Calculated properties

With r2SCAN with HSE06 band edges, we obtain for the point defect La_Ca in Ca3SiO [Pnma, No. 62] (Wyck. 4c, x/a = -0.0, y/b = 0.25, z/c = 0.04) (remark: further charges may be stable) a (0/+) defect level above the top of the valence band of 0.61 eV and a (0/+) defect level below the bottom of the conduction band of 0.00 eV. With r2SCAN with HSE06 band edges, we obtain for O vacancy in Y2MoO3(SeO3)3 [P-1] (site 2i at 0.04 0.19 0.39) (remark: further charges may be stable) a number of unpaired electrons in the +2 charge state of 0.00, a number of unpaired electrons in the +1 charge state of 1 and a number of unpaired electrons in the 0 charge state of 0.00. Calculations on the point defect Ta_Ti in PZT 50/50 [R3m, No. 160] (Δμ at the growth limit of lowest defect ΔH_f) with r2SCAN with HSE06 band edges (remark: further charges may be stable) yield a ΔE_f(q = +1) with the Fermi energy at the VBM of -2.30 eV. Calculations on the C_Si–Hf_Si pair in low quartz (silicon dioxide) with r2SCAN meta-GGA (remark: C_Si–Hf_Si(-2) can rearrange into a lower defect; C_Si–Hf_Si(-2) has rearranged away from the named sites; the host may rearrange around C_Si–Hf_Si(-2); C_Si–Hf_Si can rearrange into a lower defect) yield a (2−/0) defect level above the top of the valence band of 5.82 eV. Calculations on interstitial Be in MgBeO2 [Pna21] with DD-RSH-CAM (remark: further charges may be stable) yield a (+/2+) defect level above the top of the valence band of 6.97 eV, a (+/2+) defect level below the bottom of the conduction band of 1.73 eV, a (0/+) defect level above the top of the valence band of 7.06 eV and a (0/+) defect level below the bottom of the conduction band of 1.64 eV. Calculations on the (010) surface plane of Ag2CdSnTe2Se2 [Fmm2, No. 42] (CdSnSe2-terminated, with Ag2Te2 beneath) with r2SCAN+rVV10 yield an electron work function of 5.3 eV. Calculations on the point defect Ta_Cu in Rb2CuTaSe4 [Fddd, No. 70] with r2SCAN+rVV10 with HSE06 band edges yield a number of unpaired electrons in the +1 charge state of 1, a number of unpaired electrons in the 0 charge state of 0.00 and a number of unpaired electrons in the -1 charge state of 1. With r2SCAN+rVV10, we obtain for the neutral point defect V_Sb in In3AlSb4 [P-43m, No. 215] (in the antimony-rich limit) an unrelaxed E_form of 3.64 eV. Calculations on a randomly substituted solid solution of YLuO3 [Ia-3, No. 206] with HSE06 hybrid DFT yield a calculated band gap of 5.5 eV. Calculations on the (210) surface plane of rubidium hypophosphite [Pnma, No. 62] (H-terminated, with O beneath) with r2SCAN meta-GGA yield a mean in-plane tensile surface stress of -0.1 N/m. Calculations on the (001) surface plane of BaRuO4F [P-1, No. 2] (O-terminated, with F beneath) with r2SCAN meta-GGA yield an E_surf of 0.3 J m-2. With r2SCAN meta-GGA, we obtain for the (10-1) surface plane of La2IrAgZn [P21/m, No. 11] (LaAg-terminated, with La beneath) a surface relaxation Δz of the outer La atoms (relative to the slab center, outward positive) of 0.01 Å and a surface relaxation Δz of the outer Ag atoms (relative to the slab center, outward positive) of -0.26 Å. Calculations on the point defect Sn_Bi in Bi6MgO8(SO4)2 [C2, No. 5] (Wyck. 4c, x/a = 0.15, y/b = 0.51, z/c = 0.65) with r2SCAN with HSE06 band edges yield a number of unpaired electrons in the +1 charge state of 0.00, a number of unpaired electrons in the 0 charge state of 1 and a number of unpaired electrons in the -1 charge state of 0.00. With r2SCAN meta-GGA, we obtain for the (101) surface plane of SrCu2O2 [I41/amd, No. 141] (terminated by a half layer of Cu, with SrO beneath, from the bulk band edges) a CBM depth below vacuum of 1.0 eV. Calculations on the (0001) surface of AlB2 [P6/mmm] (ending in Al over 2 B and, on the other side, ending in 2 B over Al) with r2SCAN meta-GGA yield an average surface energy of the two slab faces of 1.35 J m-2 and a mean direction-averaged surface stress (tensile positive) of 2.0 N/m. Calculations on the (001) surface plane of potassium thioarsenate [Pnma, No. 62] (terminated by a half layer of S, with 2 K, KS, 2 S, As, As, 2 S, KS, 2 K and 2 S beneath, from the bulk band edges) with HSE06 hybrid DFT yield a CBM depth below vacuum of 1.9 eV. With r2SCAN+rVV10, we obtain for a randomly substituted solid solution of Hg0.5Mn0.5Se [F-43m, No. 216] a V/N of 27 Å3/atom. Calculations on the (001) surface plane of ScAgInSn [Pmmm, No. 47] (ScSn-terminated, with AgIn beneath and, on the other side, AgIn-terminated, with ScSn beneath) with r2SCAN meta-GGA yield an average surface energy of the two slab faces of 0.82 J m-2 and a mean direction-averaged surface stress (tensile positive) of 1.9 N/m. With r2SCAN+U on a learned potential's paths, we obtain for Ba vacancy migration in Ba2Ti6O13 [C2/m, No. 12] (ion charge: 2, path: the easiest) a barrier height for migration of 3.34 eV. With HSE06 hybrid DFT, we obtain for vacancy-assisted diffusion of substitutional B on Si sites in silicon carbide [P63mc, No. 186] (4H, charge state 0, unpaired electrons: 1) a (0 0 1) in-plane migration barrier of 7.12 eV and a highest saddle-point energy for solute jumps of 6.55 eV. With r2SCAN+rVV10, we obtain for the (110) surface of Ag2In2SeS3 [C2] (ending in Se over In, from the bulk band edges) a VBM depth below vacuum of 5.7 eV. With r2SCAN meta-GGA, we obtain for the Ge_Si–Ti_Si pair in β-silicon nitride a (−/0) defect level above the top of the valence band of 3.23 eV. With r2SCAN+rVV10, we obtain for the (101) surface of MnNbS5 [P21/m] (ending in S over S, S and S) an electron work function of 5.0 eV. Calculations on the point defect V_Se in Ag2CdSiSe4 [I-42m, No. 121] (Δμ at the growth limit of lowest defect ΔH_f) with r2SCAN+rVV10 with HSE06 band edges yield a ΔE_f(q = +2) with the Fermi energy at the VBM of 1.36 eV, a ΔE_f(q = +1) with the Fermi energy at the VBM of 2.02 eV, a ΔE_f(q = 0) with the Fermi energy at the VBM of 1.74 eV, a ΔE_f(q = -1) with the Fermi energy at the VBM of 2.79 eV and a ΔE_f(q = -2) with the Fermi energy at the VBM of 4.28 eV.